PET-OMat-S (machine-learned potential) run on Co3Ag2Ru3 (P3m1), on the lattice of Co3Ag2Cu3 (remark: without LO-TO splitting) finished: highest zone-center phonon frequency = 290 cm⁻¹
GGA-PBEsol run on AlAs3GaIn2P (Cm, No. 8), (001)-plane biaxial strain: -2% (remark: without LO-TO splitting) finished: highest zone-center phonon frequency = 362 cm⁻¹
DD-r2SCANH run on BiCa2OSbSr2 (I4mm, No. 107), [001] axis strained uniaxially by -2% finished: computed band gap = 1.71 eV
r2SCAN-L run on Ir3Si2Al (P4/mmm) finished: density of states within about 0.2 eV of the Fermi level = 0.263 states/eV per atom
GGA-PBEsol run on antiperovskite HLi3Se finished: volume = 11.9 Å³ per atom
WC run on AlInSc2 (Pmmm, No. 47) finished: volume = 20.2 Å³ per atom
GGA-PBEsol run on BaB2HfO6 (R-3), -1% uniaxial strain along [11-20] finished: energy relative to the unstrained cell = 0.676 meV/atom, uniaxial stress, positive in tension = -1.657 GPa
PET-MAD-S 1.6 (machine-learned potential) run on Ca2InZn2 (Immm, No. 71) finished: formation energy = -0.41 eV per atom
HISS run on Mo2N2RuTi (Imm2, No. 44) finished: volume = 11.4 Å³ per atom
r²SCAN run on Au2CuFrSe2 (C2/m, No. 12), [010] axis strained uniaxially by -1% finished: longest distance from Fr to its first shell of neighbours = 4.591 Å
optB86b-vdW run on Ag2CaS2Se2Si (C2, No. 5) finished: energy of mixing from CaAg2SiSe4 and CaAg2SiS4 in the I222 structure = 5.619 meV/atom
B3PW91 run on Mg2TeS (Cm) finished: computed band gap = 2.78 eV
vdW-DF2 run on AuH2Li (R-3m, No. 166), [11-20] axis strained uniaxially by -3% finished: lowest optical phonon at the zone centre (negative if imaginary) = 136.7 cm⁻¹
GGA-PBEsol run on Al6Co4NbTa (I4/mmm, No. 139), (100)-plane biaxial strain: +1% finished: computed band gap = 0.00 eV
MACE-MPA-0 (machine-learned potential) run on AlBa2O5Sc (Imma, No. 74) finished: volume = 15.4 Å³ per atom
OFR2 run on Pt5W (P-62m, No. 189), pressurized to 1.5 GPa finished: density of states within about 0.2 eV of the Fermi level = 1.071 states/eV per atom